Calculated properties

Crystal & Space group & Method & Formation energy [eV per atom] \\
\hline
Ti5N6 & Cmme & DFT-PBEsol & -1.68 \\